We ran r²SCAN on ordered CsHgI2.5Br0.5 (C2, monoclinic) (nonmagnetic calculation) and found that its heat of formation is -0.95 eV per atom.